The reaction Al* + F* + HNMe2(g) → Al(NMe2)* + HF(g) at a top Al atom (originally bonded to 6 F) on α-AlF₃(011̄2) at the hexacoordinated surface site (1.92 nm² slab cell) was studied in ωB97M-V//r2SCAN+rVV10 (remark: not checked against measurements), where its reaction energy for uptake of the ligand equals 1.13 eV.
Within rev-vdW-DF2//r2SCAN+rVV10, the reaction Hf(Me2amd)2* + F* + H(Me2amd)(g) → Hf(Me2amd)3* + HF(g) (Me2amd = N,N'-dimethylacetamidinate) at a top Hf atom (originally bonded to 6 F) on HfF4(-111) (1.78 nm² cell) (remark: not checked against measurements; a state may be metastable) is found to have a reaction energy for uptake of the ligand of 1.24 eV.
The reaction Co* + Cl* + CH3OH(g) → Co(OCH3)* + HCl(g) at the added Co atom (originally bonded to 4 Cl) on CoCl₂(101̄4) carrying one additional CoCl₂ formula unit (1.49 nm² slab cell) was studied in RPBE//r2SCAN+rVV10 (remark: not checked against measurements; its electronic state is in doubt), where its reaction energy for uptake of the ligand equals 0.59 eV.
Within RPBE//r2SCAN+rVV10, the reaction Cu* + Cl* + HCOOH(g) → Cu(HCOO)* + HCl(g) at a top Cu atom (originally bonded to 3 Cl) on CuCl (110) surface (1.60 nm² slab cell) (remark: not checked against measurements; the whole slab distorted, so it may not be the real surface) is found to have a reaction energy for uptake of the ligand of 1.02 eV.
Within RPBE//r2SCAN+rVV10, the reaction InCl3* + CO(g) → InCl3(CO)* at a top In atom (originally bonded to 5 O) on In₂O₃ (bixbyite), (111) surface, no adsorbates (1.78 nm² slab cell) (remark: not checked against measurements; a state may be metastable; the last uptake includes an O atom's return to its site) is found to have a reaction energy for uptake of the ligand of -0.28 eV.
The reaction SnBr2* + F* + HBr(g) → SnBr3* + HF(g) at a top Sn atom (originally bonded to 6 F) on SnF₄ (001) surface (1.65 nm² slab cell) was studied in r2SCAN+rVV10 (remark: not checked against measurements; a state may be metastable), where its reaction energy for uptake of the ligand equals 0.35 eV.
The reaction Pd* + CH3CN(g) → Pd(CH3CN)* at a top Pd atom (originally bonded to 4 Cl) on α-phase PdCl₂(110) (1.55 nm² slab cell) was studied in rev-vdW-DF2//r2SCAN+rVV10 (remark: not checked against measurements; a state may be metastable), where its reaction energy for uptake of the ligand equals -0.12 eV.
Within HSE06-D3(BJ)//r2SCAN+rVV10, the reaction Sn(OiPr)2* + iPrOH(g) → Sn(OiPr)3* + H* (on O) at a top Sn atom (originally bonded to 5 O) on (110)-oriented rutile SnO₂ with a bare surface (1.29 nm² slab cell) (remark: not checked against measurements; a state may be metastable; sensitive to the slab's thickness) is found to have a reaction energy for uptake of the ligand of -1.00 eV.
Within RPBE//r2SCAN+rVV10, the reaction Cu(Me2amd)* + H(Me2amd)(g) → Cu(Me2amd)2* + H* (on O) (Me2amd = N,N'-dimethylacetamidinate) at a top Cu atom (originally bonded to 3 O) on bare CuO(111) (1.39 nm² cell) (remark: not checked against measurements; a state may be metastable; crowded by its periodic images; its electronic state is in doubt; r2SCAN+rVV10 distorts this crystal's cell) is found to have a reaction energy for uptake of the ligand of 1.03 eV.
The reaction Y(CH3COO)* + CH3COOH(g) → Y(CH3COO)2* + H* (on O) at a top Y atom (originally bonded to 5 O) on Y₂O₃ (bixbyite), (111) surface, no adsorbates (1.94 nm² slab cell) was studied in HSE06-D3(BJ)//r2SCAN+rVV10 (remark: not checked against measurements; a state may be metastable), where its reaction energy for uptake of the ligand equals -2.06 eV.
The reaction Zr(OCH3)3* + CH3OH(g) → Zr(OCH3)4* + H* (on O) at a top Zr atom (originally bonded to 6 O) on bare monoclinic ZrO2(-111) (1.33 nm² cell) was studied in HSE06-D3(BJ)//r2SCAN+rVV10 (remark: not checked against measurements; a state may be metastable), where its reaction energy for uptake of the ligand equals -0.85 eV.
The reaction PbCl* + F* + HCl(g) → PbCl2* + HF(g) at a top Pb atom (originally bonded to 7 F) on β-PbF₂(111) slab (1.35 nm² slab cell) was studied in r2SCAN+rVV10 (remark: not checked against measurements; may include a rearrangement of the surface), where its reaction energy for uptake of the ligand equals -0.29 eV.
Within rev-vdW-DF2//r2SCAN+rVV10, the reaction Mn* + en(g) → Mn(en)* (en = ethylenediamine) at a top Mn atom (originally bonded to 5 Cl) on MnCl2(10-14) (1.58 nm² cell) (remark: not checked against measurements) is found to have a reaction energy for uptake of the ligand of -1.61 eV.
The reaction AlCl3* + NMe3(g) → AlCl3(NMe3)* at a top Al atom (originally bonded to 3 O) on bare (0001) surface of α-Al₂O₃ (1.37 nm² slab cell) was studied in rev-vdW-DF2//r2SCAN+rVV10 (remark: not checked against measurements; a state may be metastable), where its reaction energy for uptake of the ligand equals 1.35 eV.
Within HSE06-D3(BJ)//r2SCAN+rVV10, the reaction Y(CH3)2* + F* + Al(CH3)3(g) → Y(CH3)3* + AlF(CH3)2(g) at the added Y atom (originally bonded to 6 F) on YF₃(010) carrying one additional YF₃ formula unit (1.66 nm² slab cell) (remark: not checked against measurements) is found to have a reaction energy for uptake of the ligand of 1.08 eV.
The reaction Zr(OiPr)* + F* + iPrOH(g) → Zr(OiPr)2* + HF(g) at the added Zr atom (originally bonded to 6 F) on β-ZrF₄(100) with one added ZrF₄ unit (1.54 nm² slab cell) was studied in r2SCAN+rVV10 (remark: not checked against measurements; a state may be metastable), where its reaction energy for uptake of the ligand equals 0.09 eV.
The reaction Ga* + F* + NH3(g) → Ga(NH2)* + HF(g) at a top Ga atom (originally bonded to 5 F) on GaF3(01-12) at its fivefold site (2.01 nm² cell) was studied in r2SCAN+rVV10 (remark: not checked against measurements), where its reaction energy for uptake of the ligand equals -0.37 eV.
The reaction TiH2* + F* + SiH4(g) → TiH3* + SiH3F(g) at a top Ti atom (originally bonded to 4 O and 2 F) on fluorinated anatase TiO2(101), with 10.3 F per nm² (1.16 nm² cell) was studied in rev-vdW-DF2//r2SCAN+rVV10 (remark: not checked against measurements; a state may be metastable), where its reaction energy for uptake of the ligand equals 1.38 eV.
Within RPBE//r2SCAN+rVV10, the reaction Zn* + F* + HCl(g) → ZnCl* + HF(g) at a top Zn atom (originally bonded to 5 F) on ZnF₂ (101) surface (1.32 nm² slab cell) (remark: not checked against measurements) is found to have a reaction energy for uptake of the ligand of -0.24 eV.
Within RPBE//r2SCAN+rVV10, the reaction Cd(Me2amd)* + F* + H(Me2amd)(g) → Cd(Me2amd)2* + HF(g) (Me2amd = N,N'-dimethylacetamidinate) at a top Cd atom (originally bonded to 7 F) on CdF₂ (111) surface (1.50 nm² slab cell) (remark: not checked against measurements; a state may be metastable) is found to have a reaction energy for uptake of the ligand of 1.29 eV.
Within rev-vdW-DF2//r2SCAN+rVV10, the reaction Sc(PMe3)* + PMe3(g) → Sc(PMe3)2* at a top Sc atom (originally bonded to 6 F) on ScF3(100) at its sixfold site (1.62 nm² cell) (remark: not checked against measurements; a state may be metastable) is found to have a reaction energy for uptake of the ligand of 0.17 eV.
Within HSE06-D3(BJ)//r2SCAN+rVV10, the reaction Hf(HCOO)3* + F* + HCOOH(g) → Hf(HCOO)4* + HF(g) at a top Hf atom (originally bonded to 6 F) on HfOF₂ in amorphous form (1.39 nm² slab cell) (remark: not checked against measurements; one site of one small amorphous model) is found to have a reaction energy for uptake of the ligand of 0.06 eV.
The reaction Hf* + F* + HCl(g) → HfCl* + HF(g) at a top Hf atom (originally bonded to 6 F) on HfF4(-111) (1.78 nm² cell) was studied in RPBE//r2SCAN+rVV10 (remark: not checked against measurements), where its reaction energy for uptake of the ligand equals 0.30 eV.
The reaction La(SCH3)2* + Cl* + CH3SH(g) → La(SCH3)3* + HCl(g) at a top La atom (originally bonded to 8 Cl) on LaCl3(10-10) (1.96 nm² cell) was studied in RPBE//r2SCAN+rVV10 (remark: not checked against measurements), where its reaction energy for uptake of the ligand equals 0.69 eV.
Within HSE06-D3(BJ)//r2SCAN+rVV10, the reaction Ga* + Htfac(g) → Ga(tfac)* + H* (on O) (tfac = trifluoroacetylacetonate) at a top Ga atom (originally bonded to 3 O) on bare beta-Ga₂O₃(010) (1.37 nm² slab cell) (remark: not checked against measurements; a state may be metastable; the surface is metastable, as it has a lower form) is found to have a reaction energy for uptake of the ligand of -3.57 eV.
Within r2SCAN+rVV10, the reaction MgI* + F* + HI(g) → MgI2* + HF(g) at a top Mg atom (originally bonded to 5 F) on MgF₂ (110) surface (1.58 nm² slab cell) (remark: not checked against measurements; a state may be metastable) is found to have a reaction energy for uptake of the ligand of 1.27 eV.
Within HSE06-D3(BJ)//r2SCAN+rVV10, the reaction Mg(CH3)* + F* + Al(CH3)3(g) → Mg(CH3)2* + AlF(CH3)2(g) at a top Mg atom (originally bonded to 3 O and 3 F) on fluorinated MgO(111), with 13.1 F per nm² (1.22 nm² cell) (remark: not checked against measurements) is found to have a reaction energy for uptake of the ligand of 1.04 eV.
Within rev-vdW-DF2//r2SCAN+rVV10, the reaction Cu(PEt3)* + PEt3(g) → Cu(PEt3)2* at a top Cu atom (originally bonded to 4 Cl) on CuCl₂ (001) surface (1.67 nm² slab cell) (remark: not checked against measurements; a lower magnetic state may exist; a state may be metastable; a structure isn't fully relaxed; another spin state is close in energy; includes a change of distant moments; its electronic state is in doubt) is found to have a reaction energy for uptake of the ligand of -1.46 eV.
The reaction Sc* + CH3OH(g) → Sc(OCH3)* + H* (on O) at a top Sc atom (originally bonded to 5 O) on Sc₂O₃ (bixbyite), (111) surface, no adsorbates (1.67 nm² slab cell) was studied in ωB97M-V//r2SCAN+rVV10 (remark: not checked against measurements), where its reaction energy for uptake of the ligand equals -2.04 eV.
The reaction Ca* + F* + HI(g) → CaI* + HF(g) at a top Ca atom (originally bonded to 7 F) on CaF2(111) (1.52 nm² cell) was studied in r2SCAN+rVV10 (remark: not checked against measurements), where its reaction energy for uptake of the ligand equals -0.20 eV.